Simulation summary

| compound | symmetry | method | bulk modulus B0 [GPa] | measured |
|---|---|---|---|---|
| hcp Y | P63/mmc | rVV10 | 43 | bulk modulus 41.2 GPa (298 K) |
| hexagonal WC | - | DFT-LDA | 425 | bulk modulus 443 GPa (α-WC) |